Crystal  System  Method  Remark  ZPE(TS) − ZPE(adsorbed reactant) [eV]  ZPE(TS) − ZPE(separated reactants) [eV]  ΔZPE_ads (before reaction) [eV]  ΔZPE of reaction, from isolated reactants to product [eV]
α-cristobalite SiO2(101) with 4.9 NH2 per nm²  etch step (*O)2SiF2 + HF(g) → (*O)SiF3 + *OH (HF breaking the Si-O back bond; once the site has reacted with 1 HF), 1.63 nm² cell  r2SCAN+rVV10  the surface is metastable, as it has a lower form  -0.07  0.01  0.08  0.10